Simulation summary

DFT (r2SCAN) run on β-Si₃N₄, O at an interstitial site neighboring O at an interstitial site, charge -1, C1 symmetry, atom: the defect's O with the longer distance to its nearest Si, with 2 Si as neighbours finished: Si–O–Si bond angle = 132 deg